DFT results

| crystal | symmetry | case | functional | result | measured |
|---|---|---|---|---|---|
| CdI2-type magnesium iodide | - | - | HSE06+D3 | E_f -1.2 eV per atom | formation enthalpy = -366.94 kJ/mol (298 K) |
| MoLaO₄ | P2₁/c | - | DFT (r2SCAN) | high-frequency dielectric constant ε∞ (r2SCAN) 6.13 | - |
| CrTaO4 | P2/c | - | r²SCAN+U | cell volume per atom 11 Å^3/atom | - |
| Sr₃Sb₄O₁₂ | Im3̄m | - | DFT (r2SCAN) | compression modulus 156 GPa | - |
| BiTlP₂Se₆ | P2₁/c | - | AMSET (on r²SCAN's bands) | electron drift mobility in the photodiode 1.8 cm2/V·s; hole drift mobility in the photodiode 1.3 cm2/V·s | - |
| Te₂SeO₇ | Pmn2₁ | - | r²SCAN+rVV10 | lattice thermal conductivity along the b axis at 300 K (BTE, r2SCAN) 1.35 W/mK; c-axis lattice thermal conductivity at 300 K from the Boltzmann transport equation with r2SCAN 2.28 W/mK; phonon mean free path at 50% cumulative lattice thermal conductivity at 300 K (BTE, r2SCAN) 15.0 nm; average lattice thermal conductivity κL at 300 K without isotope scattering (Boltzmann transport equation, r2SCAN) 1.65 W/mK; τ_4ph⁻¹/τ_tot⁻¹ for heat-carrying modes (r2SCAN-BTE, T = 300 K) 15.0 %; maximum over directions of the lattice thermal conductivity (LTC) at 300 K using r²SCAN with a dispersion correction 2.3 W/mK | - |
| CoCa₂O₃ | Immm | (110) surface plane | r²SCAN+rVV10 | surface energy per unit area 1.0 J/m2 | - |
| Cs2GeSe3 | C2/m | - | r²SCAN+rVV10 | modulus of rigidity (G) 7 GPa; tensile modulus 17 GPa | - |
| bismuth nickel manganese oxide | C2/c | - | r²SCAN+U | compression modulus 137 GPa | - |
| ZrSnSe4 | Imm2 | - | hybrid DFT (HSE06) | E_f -0.9 eV per atom | - |
| Sc₄SiTe₃ | P2/c | (121) surface plane | r²SCAN+rVV10 | surface energy per unit area 0.7 J/m2 | - |
| PdMg₆ | Cmcm | (113) surface plane | DFT (r2SCAN) | workfunction 3.7 eV | - |